| compound | symmetry | system | theory | remark | result |
|---|---|---|---|---|---|
| TiSnPtTe₆ | Cm | -3.6% biaxial (010) strain at constant perpendicular cell length | hybrid DFT (HSE06) | - | DOS within ~0.2 eV of EF 0.070 states/eV per atom |
| HfPtAu₇ | Imm2 | - | hybrid DFT (HSE06) | - | DOS within ~0.2 eV of EF 0.325 states/eV per atom |
| Nb₃W₂Mo₃ | Immm | +2% biaxial strain parallel to (001) | HLE17 | - | DOS within ~0.2 eV of EF 0.540 states/eV per atom |
| Zr₂AuGa₃ | R3̄m | +2.4% biaxial strain parallel to (112̄0) | DFT (r2SCAN) | - | DOS within ~0.2 eV of EF 0.506 states/eV per atom; mean in-plane stress σ∥ (positive = tensile) 5.706 GPa |
| NiRu | Pm3̄m | using the NiCu cell parameters | mBEEF | - | DOS within ~0.2 eV of EF 0.899 states/eV per atom; average Fermi velocity 5.466 10⁵ m/s; maximum local spin moment 0.000 μ_B |
| V₂Pb | I4/mmm | - | DFT (r2SCAN) | - | DOS within ~0.2 eV of EF 0.648 states/eV per atom; average Fermi velocity 2.978 10⁵ m/s |
| CoGe2 | P42/mnm | +3% biaxial strain in the (001) plane | DFT (LDA) | - | DOS within ~0.2 eV of EF 0.612 states/eV per atom |
| Ti₂TaFe | P4/mmm | - | MS1 | - | DOS within ~0.2 eV of EF 0.757 states/eV per atom; average Fermi velocity 3.640 10⁵ m/s |
| NiAs-type aluminium arsenide | P6₃/mmc | -2% biaxial strain parallel to (0001) | DFT (LDA) | - | DOS within ~0.2 eV of EF 0.228 states/eV per atom; average Fermi velocity 6.169 10⁵ m/s; mean in-plane stress σ∥ (positive = tensile) -3.540 GPa |
| Ru₂PtNiSi₄ | Amm2 | - | OFR2 | - | DOS within ~0.2 eV of EF 0.489 states/eV per atom |
| FeAg₂CuO₄ | P2/m | - | r²SCAN-L | - | DOS within ~0.2 eV of EF 0.517 states/eV per atom; spin polarisation in the vicinity of the Fermi level -22.96 %; maximum local spin moment 1.409 μ_B |
| NaUO₄ | R3̄m | - | rVV10+SOC | - | DOS within ~0.2 eV of EF 0.295 states/eV per atom |
| Au₃Ni₄In₂ | C2/m | - | hybrid DFT (HSE06) | - | DOS within ~0.2 eV of EF 0.281 states/eV per atom |
| Ni2AuSn | F-43m | - | DFT (r2SCAN) | - | DOS within ~0.2 eV of EF 0.583 states/eV per atom; average Fermi velocity 6.178 10⁵ m/s |
| PdCuZn₄ | C2/m | - | DFT-PBEsol | - | DOS within ~0.2 eV of EF 0.278 states/eV per atom |
| La2RhPt3Si4 | P-4m2 | - | DFT (r2SCAN) | doubtful | DOS within ~0.2 eV of EF 0.514 states/eV per atom |
| NbMo₅N₃ | P3m1 | - | mBEEF | - | DOS within ~0.2 eV of EF 0.541 states/eV per atom |
| Cs₂Lu₂Bi₂S | I4/mmm | - | SCAN+rVV10 | - | DOS within ~0.2 eV of EF 0.250 states/eV per atom |
| SnGe2SeTe2 | P-3m1 | +2% biaxial strain in the (11-20) plane | DFT-PBEsol | - | DOS within ~0.2 eV of EF 0.037 states/eV per atom; elastic strain energy 7.021 meV atom⁻¹; mean in-plane stress σ∥ (positive = tensile) 2.168 GPa |
| Pd₆AuLi | P4/mmm | - | DFT (r2SCAN) | - | DOS within ~0.2 eV of EF 0.964 states/eV per atom; isotropic shear modulus μ (Hill approximation) 45.07 GPa; polycrystalline Young's modulus (Hill) 123.2 GPa; elastic constant C11 190.0 GPa; elastic constant C12 139.3 GPa; elastic constant C13 135.4 GPa |
| Ni5Cu3 | Cmmm | - | MS-B86bl | - | DOS within ~0.2 eV of EF 0.841 states/eV per atom; spin polarisation in the vicinity of the Fermi level -57.15 %; maximum local spin moment 0.618 μ_B |
| Y₂GaInN₄ | Cmmm | using the Y₂ScInN₄ cell parameters | optB88-vdW | - | DOS within ~0.2 eV of EF 0.029 states/eV per atom |
| Pt5GeP | P4/mmm | on the lattice of Pt5SnP | GAM | - | DOS within ~0.2 eV of EF 0.440 states/eV per atom |
| Ti5Ga3 | Cmmm | - | DFT-PBEsol | - | DOS within ~0.2 eV of EF 0.869 states/eV per atom; isotropic shear modulus μ (Hill approximation) 53.18 GPa; polycrystalline Young's modulus (Hill) 140.2 GPa; Voigt-Reuss-Hill Poisson ratio ν_VRH 0.318; aggregate compressional wave velocity VP 5.754 km/s; vt (polycrystal) 2.974 km/s |
| Cu₂RhBr₆ | R3̄ | - | DFT-PBEsol | - | DOS within ~0.2 eV of EF 0.792 states/eV per atom; spin polarisation in the vicinity of the Fermi level -99.09 %; maximum local spin moment 0.284 μ_B |
| 1T-VSeS | - | - | r²SCAN+rVV10+SOC | - | DOS within ~0.2 eV of EF 0.810 states/eV per atom |
| Ag₄Sn | R3̄m | - | DFT (r2SCAN) | - | DOS within ~0.2 eV of EF 0.297 states/eV per atom; isotropic shear modulus μ (Hill approximation) 25.35 GPa; polycrystalline Young's modulus (Hill) 69.07 GPa; elastic constant C11 127.8 GPa; elastic constant C12 63.55 GPa; elastic constant C13 60.25 GPa |
| Nb7Ru | Im-3m | +1.5% uniaxial strain along [001] | r²SCAN+SOC | - | DOS within ~0.2 eV of EF 1.079 states/eV per atom; elastic strain energy 2.294 meV atom⁻¹; uniaxial stress (+ tensile, − compressive) 2.963 GPa |
| TiRuIr₂Si₅ | P3m1 | using the TiRuNi₂Si₅ cell parameters | r²SCAN-L | - | DOS within ~0.2 eV of EF 0.495 states/eV per atom |
| ordered InP₀.₅As₀.₅ | P4/mmm | - | vdW-DF3-opt2 | - | DOS within ~0.2 eV of EF 0.549 states/eV per atom; average Fermi velocity 6.697 10⁵ m/s |
| ordered Hf₀.₅Zr₀.₅Fe₂ | F4̄3m | - | DFT (r2SCAN) | - | DOS within ~0.2 eV of EF 0.530 states/eV per atom; spin polarisation in the vicinity of the Fermi level 4.46 %; isotropic shear modulus μ (Hill approximation) 90.78 GPa; polycrystalline Young's modulus (Hill) 224.9 GPa; elastic constant C11 244.8 GPa; elastic constant C12 92.72 GPa |
| ScNi₂ | Fd3̄m | under 10 GPa | LDA (VWN) | - | DOS within ~0.2 eV of EF 0.664 states/eV per atom |